{"compound": "TaVSi", "space_group": "No. 129", "method": "PBEsol+DMFT", "long-time d-shell moment in the paramagnet (maximum over sites) [μB]": 0.108, "max. instantaneous d moment [μB]": 1.796, "quasi-particle mass in units of the bare band mass": 1.125}
{"compound": "orthorhombic lanthanum titanium trioxide", "system": "bismuth dopant on a titanium site, substitution level 1/8", "method": "PBEsol+DMFT", "long-time d-shell moment in the paramagnet (maximum over sites) [μB]": 0.697, "max. instantaneous d moment [μB]": 1.369}
{"compound": "β-technetium(III) chloride", "system": "two-dimensional (2D) nanosheet, 2L", "method": "PBEsol+DMFT", "long-time d-shell moment in the paramagnet (maximum over sites) [μB]": 0.770, "max. instantaneous d moment [μB]": 1.681, "quasi-particle mass in units of the bare band mass": 1.923}
{"compound": "Ti5Mn4Ru", "space_group": "No. 123", "method": "PBEsol+DMFT", "long-time d-shell moment in the paramagnet (maximum over sites) [μB]": 0.787, "max. instantaneous d moment [μB]": 2.134, "quasi-particle mass in units of the bare band mass": 1.562}
{"compound": "NiSbAs", "space_group": "Pmn21", "method": "PBEsol+DMFT", "long-time d-shell moment in the paramagnet (maximum over sites) [μB]": 0.059, "max. instantaneous d moment [μB]": 1.003, "quasi-particle mass in units of the bare band mass": 1.110}
{"compound": "ScNiAl2", "space_group": "No. 63", "method": "PBEsol+DMFT", "long-time d-shell moment in the paramagnet (maximum over sites) [μB]": 0.009, "max. instantaneous d moment [μB]": 0.973, "quasi-particle mass in units of the bare band mass": 1.040}
{"compound": "Sr2CuO2ClBr", "space_group": "No. 107", "system": "potassium dopant on a strontium site (site 1 of 2), substitution level 1/10", "method": "PBEsol+DMFT", "long-time d-shell moment in the paramagnet (maximum over sites) [μB]": 0.514, "max. instantaneous d moment [μB]": 0.895}
{"compound": "Ni2Pt2Ag5", "space_group": "No. 71", "method": "PBEsol+DMFT", "long-time d-shell moment in the paramagnet (maximum over sites) [μB]": 0.541, "max. instantaneous d moment [μB]": 1.036, "quasi-particle mass in units of the bare band mass": 2.298}
{"compound": "alpha-BFO", "system": "chlorine dopant on an oxygen site, substitution level 1/18", "method": "PBEsol+DMFT", "long-time d-shell moment in the paramagnet (maximum over sites) [μB]": 4.710, "max. instantaneous d moment [μB]": 4.737}
{"compound": "SrCoGe2", "space_group": "No. 166", "system": "(11-20)-oriented surface, d_slab = 6.0 Å", "method": "PBEsol+DMFT", "long-time d-shell moment in the paramagnet (maximum over sites) [μB]": 0.663, "max. instantaneous d moment [μB]": 1.459, "quasi-particle mass in units of the bare band mass": 1.745}
{"compound": "silver nickel oxide (AgNiO2)", "system": "film with its surfaces parallel to the (100) planes, thickness ≈ 10 Å, indices referred to the ordered cell, S substituted for the outermost O", "method": "PBEsol+DMFT", "long-time d-shell moment in the paramagnet (maximum over sites) [μB]": 1.091, "max. instantaneous d moment [μB]": 1.450}
{"compound": "ordered FeAsSb0.5P0.5", "space_group": "No. 12", "method": "PBEsol+DMFT", "long-time d-shell moment in the paramagnet (maximum over sites) [μB]": 0.507, "max. instantaneous d moment [μB]": 1.712, "quasi-particle mass in units of the bare band mass": 1.547}